DFT results

According to DFT (PBEsol), Ta2Mo5 in R-3m, No. 166 has an electronic density of states near the Fermi level (within about 0.4 eV) of 0.493 states/eV per atom. At the DFT (PBEsol) level, monoclinic HfO2 in P21/c, No. 14 shows a computed band-gap energy of 3.97 eV. Experimentally, it has a band gap of 5.7 eV (monoclinic). At the DFT (PBEsol) level, a (110)-oriented surface of Ti4RuFe3 in P4/mmm, No. 123 (film thickness 6.3 Å) shows a vacuum work function of 4.64 eV. According to DFT (PBEsol), the (11-20) surface of HfTa2NbC4 in R3m (4.8 Å film) has an electronic density of states near the Fermi level (within about 0.2 eV) of 0.647 states/eV per atom.